| compound | space group | system | functional | remark | result | experiment |
|---|---|---|---|---|---|---|
| Rb₃CrBr₆ | I4/mmm | at 8 GPa | DFT-r2SCAN | - | maximum spin magnetic moment on a single atom 2.876 μB | - |
| nickelous oxide (NiO) | R-3m | (11-20)-plane biaxial strain: -2.4% | DFT-PBEsol | - | maximum spin magnetic moment on a single atom 1.246 μB; E_strain 10.29 meV per atom; mean in-plane stress (negative in compression) -7.753 GPa | unstrained NiO (rhombohedral, R-3m): ordered moment = 2 μB (for Ni, neutron diffraction) |
| Ca2Fe2GeO7 | P-421m | - | DFT-r2SCAN | - | maximum spin magnetic moment on a single atom 3.950 μB | - |
| TiIrBr₆ | C2/c | - | DFT-HSE06 | - | maximum spin magnetic moment on a single atom 0.897 μB | - |
| CuMnTiO₄ | Imma | - | DFT-r2SCAN | - | maximum spin magnetic moment on a single atom 3.870 μB | - |
| In₂CrMnO₆ | P2₁/c | - | DFT-r2SCAN | - | maximum spin magnetic moment on a single atom 3.770 μB | - |
| Hf₂RuVO₈ | Cmm2 | - | SCAN | doubtful | maximum spin magnetic moment on a single atom 1.064 μB | - |
| ordered Cs₁.₅K₀.₅MnF₆ | P-4m2 | - | DFT-r2SCAN | - | maximum spin magnetic moment on a single atom 2.820 μB | - |
| nickelous chloride (NiCl₂) | - | atomically thin sheet | DFT-PBE | - | maximum spin magnetic moment on a single atom 1.460 μB | - |
| KBa2V3O10 | P4/mmm | - | PBE+U | - | maximum spin magnetic moment on a single atom 0.000 μB | - |
| La₂Cr₂GeO₉ | C2/m | - | DFT-r2SCAN | - | maximum spin magnetic moment on a single atom 2.350 μB | - |
| SrCaTiMnO₆ | Pmmm | - | DFT-PBEsol | - | maximum spin magnetic moment on a single atom 2.569 μB | - |